HISS run on VRh [#123], +2.25% shear strain between [110] and [001] finished: calculated band gap = 0.00 eV